Calculated properties

When Ba3Ac2UAs6 (C2/m) is calculated with r²SCAN+rVV10, the U 5f electron count per atom (filled states) is 2.7, the normalized first moment of the occupied U 5f projected density of states about the VBM is -0.58 eV, the As 4s electron count per atom (filled states) is 1.6, the normalized first moment of the occupied As 4s projected density of states about the VBM is -9.10 eV, the As 4p electron count per atom (filled states) is 4.1 and the normalized first moment of the occupied As 4p projected density of states about the VBM is -1.15 eV.
We ran r²SCAN+rVV10 on CeS2Cl2 (C2/m, No. 12) and found that its Ce 5d electron count per atom (filled states) is 2.0, its Ce 4f electron count per atom (filled states) is 1.0, its normalized first moment of the occupied Ce 4f projected density of states about the VBM is -1.22 eV, its S 3p electron count per atom (filled states) is 4.1, its normalized first moment of the occupied S 3p projected density of states about the VBM is -2.79 eV and its Cl 3p electron count per atom (filled states) is 5.3.